DFT results

[r²SCAN+rVV10] amorphous Al70Nb24La6 oxide (remark: a learned potential made the glass): volumetric mass density = 3.900 g/cc, E = 115 GPa, average cation CN = 5.01, average bond length d_avg = 1.919 Å, formation energy relative to the pure elements = -3.15 eV per atom
[r²SCAN+rVV10] a-Al0.3Si0.3Mg0.26P0.14O1.66 (remark: a learned potential made the glass): volumetric mass density = 2.766 g/cc, E = 92.3 GPa, average cation CN = 4.40, average bond length d_avg = 1.789 Å, formation energy relative to the pure elements = -2.97 eV per atom
[r²SCAN+rVV10] a-Hf0.69Sr0.16Si0.15O1.84 (remark: a learned potential made the glass): volumetric mass density = 7.539 g/cc, E = 113 GPa, average cation CN = 6.09, average bond length d_avg = 2.154 Å, formation energy relative to the pure elements = -3.57 eV per atom
[r²SCAN+rVV10] a-Te0.51Sb0.25Ge0.12Se0.12 (remark: a learned potential made the glass): volumetric mass density = 5.658 g/cc, E = 22.4 GPa, mean coordination = 2.69, average bond length d_avg = 2.792 Å, formation energy relative to the pure elements = -0.0211 eV per atom